* NbOI<sub>2</sub>-structured NbOI<sub>2</sub> in the monolayer limit, at +4% strain along the metal-oxygen chain axis with the other axis held, uniform polarization reversal at fixed lattice, s is the path length over all atoms: r2SCAN+rVV10 (remark: not checked against measurements) δ<sub>M</sub> along the M–O chain axis at s = 0.08 Å 0.24 Å, δ<sub>M</sub> along the M–O chain axis at s = 0.17 Å 0.18 Å, δ<sub>M</sub> along the M–O chain axis at s = 0.26 Å 0.12 Å, δ<sub>M</sub> along the M–O chain axis at s = 0.4 Å 0.03 Å, δ<sub>M</sub> along the M–O chain axis at s = 0.51 Å 0.00 Å